- (11-20) AlBiO3 surface [No. 148], 5.0 Å film: PBE+D3(BJ) CBM depth below vacuum 3.30 eV